DFT results

Crystal & Symmetry & Functional & Result \\
\hline
Pd$_3$Au$_4$Al$_4$ & #71 & r2SCAN & ε$_2$^inter(3 eV) 12; ε$_2$^inter(5 eV) 5.9 \\
La$_3$Ni$_2$Si$_7$ & #65 & r2SCAN & density of states at the Fermi energy 0.31 per eV per atom \\
La$_3$Ga$_{11}$ & #71 & r2SCAN & formation energy per atom -0.56 eV per atom \\
Li$_3$MgHg$_2$ & #164 & r2SCAN & atomic volume 18.2 Å3/atom \\